Li₆CrO₅Br (I4̄m2, #119) by r2SCAN+U => mean spins with what they induce (Cr) 1 μB
CaLaCrMoO₆ (Pc, #7) by r2SCAN => mean spins with what they induce (Cr) 2.8 μB, mean spins with what they induce (Mo) 1.8 μB
NaLaCoWO₆ (P2₁, #4) by r2SCAN+U => mean spins with what they induce (Co) 3 μB
Ca₂NiAsO₆ (P2₁/m, #11) by r2SCAN+U => mean spins with what they induce (Ni) 1 μB
CaMo2O4 (Cmcm) by r2SCAN => mean spins with what they induce (Mo) 2.62 μB
Ba2CuWO6 (I4/mmm) by r2SCAN+U => mean spins with what they induce (Cu) 1 μB
MgZnMnF₆ (P3̄1c, #163) by r2SCAN+U => mean spins with what they induce (Mn) 5 μB
Co₂GaAl (P4/mmm, #123) by r2SCAN => mean spins with what they induce (Co) 0.45 μB
Ti4MnIr (P4/mmm) by r2SCAN => mean spins with what they induce (Mn) 1.18 μB
Rb3CrF7 (P4/mbm) by r2SCAN+U => mean spins with what they induce (Cr) 2 μB
Na₅IrO₆ (C2/m, #12) by r2SCAN => mean spins with what they induce (Ir) 1.98 μB
VF₄ (vanadium tetrafluoride) (I4/mmm, #139) by r2SCAN+U+rVV10 => mean spins with what they induce (V) 1 μB